La4Au3Li (P4/mmm) was studied in r2SCAN, where its bulk elastic modulus equals 46 GPa.
Li5AgCu4 (Cmmm) was studied in r²SCAN+SOC, where its electronic density of states near the Fermi level (within about 0.4 eV) equals 0.301 states/eV per atom.
Within PBEsol, MgZn5S2Se2Te2 (C2) is found to have an electron effective mass of 0.12 m_e.
In2Al2NP3 (Pmm2) (uniaxial [010] strain of +3%, laterally clamped) was studied in vdW-DF-cx (remark: doubtful: the gap is so narrow that the bands may be crossed or inverted), where its calculated direct gap E_g,dir equals 0.155 eV.
Y4AuZn (P4/mmm) was studied in PBEsol, where its bulk elastic modulus equals 56 GPa.
Within r2SCAN, MgZn2WAs4 (I-42m) (remark: without LO-TO splitting) is found to have an ω_max(Γ) of 272 cm^-1.
SbScSe2Te (Cm) was studied in rev-vdW-DF2, where its calculated direct gap E_g,dir equals 0.736 eV.
Within DSH, PbO (P213) (fixed SnO cell) is found to have a calculated E_g of 3.2 eV. In the lab, unstrained PbO (phase not stated) shows a band gap of 2.0 eV.
Cs3RbPd2Te4 (C2) was studied in PBEsol (remark: without LO-TO splitting), where its ω_max(Γ) equals 201 cm^-1.
ZnSiN2 (R3m) was studied in MACE-MPA-0 (machine-learned potential), where its average volume per atom equals 11 A^3/atom.
Cs2NaAsBrCl5 (I4mm) was studied in HSE06, where its maximum zone-centre phonon frequency ω_max of the modelled cell equals 261.4 cm^-1 and its mixing energy relative to Cs2NaAsBr6 and Cs2NaAsCl6 in the Fm-3m structure equals 3.016 meV/atom.
Y2CN2O2 (P-3m1) (sheared by +2.25% between the [11-20] and [1-100] axes) was studied in PBEsol, where its calculated E_g equals 3.9 eV.